First-principles data

trifluorosulfonium tetrafluoroborate in R3; BSE on r2SCAN; sulfur K-edge XANES linear dichroic signal: 2.13 Mb; BSE depth of the lowest-energy S K-edge XAS peak below the CBM: 8.3 eV